DFT results

crystal; symmetry; system; theory; remark; result
O⁻ + NbF2⁺ ion-pair channel of gas-phase NbOF2 under electron impact; -; -; PBE0-D3(BJ)//ωB97X-D3(BJ); not checked against measurements; thermochemical threshold E_th(0 K) 13.78 eV
tetragonal P42/nmc phase of HfO2 with Gd (3.12% of cation sites) and Sc (3.12% of cation sites), charge-balanced by vacancies on 1.56% of the O sublattice; -; fully relaxed Hf30GdScO63 supercell, one special quasi-random structure; r2SCAN+rVV10; "this method missed its lab check; the tetragonal cell is distorted, and is tetragonal only on average"; "mean static relative permittivity at constant strain 36.7; ε_min^S (static, smallest principal value) 19.4; median principal value of the static relative permittivity tensor, constant strain 41.1; ε_max^S (static, largest principal value) 49.6"
Si(100)-(2×1), with one NH2 and one H on each dimer, and every NH2 on the same side of the row; -; reaction NH2* + aniline → NHPh* + NH3 (surface group's replacement), 1.18 nm² cell; rev-vdW-DF2//r2SCAN+rVV10; not checked against measurements; "energy change on reactant adsorption (adsorbed minus separated) -0.61 eV; final-state energy with the by-product desorbed, referenced to the isolated reactants -0.22 eV; reaction energy from separated reactants to separated products at the most favorable site found -0.32 eV; relative energy of the adsorbed product state before desorption (separated reactants = 0) -0.58 eV; energy cost of releasing the product molecule from the surface into the gas phase 0.36 eV"
6-atom silver cluster on the (110) surface of molybdenum; -; prior to any reaction with the substrate; PBEsol; the same calculation in r2SCAN+rVV10 missed its lab check; energy of the heaped or upright form less the flat-lying form 0.98 eV
homogeneous gas reaction in which NbI5 and BH3 swap ligands to yield NbHI4 and BH2I; -; -; PBE0-D3(BJ)//ωB97X-D3(BJ); not checked against measurements; ΔH_rxn at 298 K 6.2 kJ/mol
SiO/CoSi2(111) (Si-terminated); -; -; r2SCAN+rVV10//rev-vdW-DF2; the same calculation in rev-vdW-DF2 missed its lab check on binding energies; "adsorption Gibbs free energy ΔG_ads(T, p) at T = 200 °C and p = 10 Pa, harmonic approximation -1.60 eV; adsorption Gibbs free energy ΔG_ads(T, p) at T = 300 °C and p = 10 Pa, harmonic approximation -1.35 eV; adsorption Gibbs free energy ΔG_ads(T, p) at T = 400 °C and p = 10 Pa, harmonic approximation -1.10 eV"
amorphous gallium-zinc oxide (1:2 Ga:Zn); -; "Ga atom (with a share of the trapped electrons; neighbours O at 1.88, 1.90 and 1.97 Å; nearest metal Zn at 2.39 Å; 3.44 Å from the defect) at an O vacancy holding one H (charge -1; as H on metal; the missing O was bonded to 2 Ga and 2 Zn; nearest metals Ga at 1.8 Å, Zn at 2.6 Å, Zn at 2.8 Å, Zn at 3.3 Å and Zn at 3.4 Å)"; HSE06 ΔSCF on r2SCAN geometries; "not checked against measurements; a learned potential made the glass; metals trap two of the electrons, and in HSE06 such forms are almost never as stable as charge +1; includes a lasting rearrangement of the glass; without the cell's charged background, about 0.2 eV higher per unit of positive charge"; Ga 2p chemical shift in binding energy, referenced to the average of all Ga sites in the defect-free film -0.76 eV
interstitial H2O (molecular or as 2 OH) in a-In-Ga-Zn-O with In:Ga:Zn = 3:2:1; -; at a site beside a void where it rests at charge 0 as two hydroxyls, with O bonded to Ga at 1.92 Å, In at 2.19 Å, In at 2.40 Å, and O bonded to In at 2.07 Å, In at 2.13 Å; DD-PBE0; "a learned potential made the glass; not checked against measurements, and a related check on crystals missed; one site in one model"; energy of two hydroxyls relative to the intact molecule -0.55 eV
α-cristobalite SiO2(101) surface with 2.4 trimethylsiloxy groups/nm² and 2.4 OH/nm²; -; etch step (*O)Si(CH3)3 + COF2(g) → (*O)SiF(CH3)2 + CH3(COF)(g) (COF2 replacing CH3), A = 1.63 nm² per surface cell; r2SCAN+rVV10; the saddle may be that of another motion; "zero-point correction to the activation barrier from the adsorbed state 0.00 eV; zero-point energy correction to the transition-state energy, relative to the separated reactants 0.02 eV"
8-layer stack of BN in Ab Bc Ca Ab Bc Ca Ab Bc stacking; -; stacking notation starts at the bottom, capitals mark anions; rev-vdW-DF2; not checked against measurements; "unit-cell parameter frozen at the single-layer value 2.509 Å; binding energy per interface between layers 21.53 meV Å⁻²; electrostatic potential step Δφ across the slab (vacuum above minus below) 984.8 mV; 2D electric polarization along the upward surface normal 8.720 pC/m"
wurtzite gallium nitride; #186; vacancy-iron pair (V_{Ga}–Fe_{Ga}), charge -3, spin 5/2, about C1 symmetry, nucleus: Ga with 4 N at 1.92 to 1.96 Å, 3.2 Å from the atom with the most spin, the higher in isotropic coupling's size of 2 such; PBEsol on HSE06 geometries; the isotropic part lacks core polarization; "A_iso(⁶⁹Ga) 12.2 MHz; axial hyperfine coupling constant b of ⁶⁹Ga (with A∥ = a + 2b) 0.91 MHz"
aqueous reaction Si(NH2)2F-NHSiH3 + HF + CH3COOH (Si–N cleavage, silicon nitride cluster model); -; 3 additional explicit water molecules, 1 M preassociated etchant, associative pathway; r2SCAN-D4/SMD//B3LYP-D4; "this method missed its lab check; probably overstates the barrier, as another protonated group would leave first; ωB97M-V's Si-N barriers are far below those from measured etch rates"; "Gibbs energy of activation at 25 °C taken as the largest increase from the reactants or any preceding minimum on or off the reaction path 46.8 kJ/mol; log10 k (Eyring, per bond, k in s⁻¹, 25 °C, 1 M preassociated etchant) 4.6"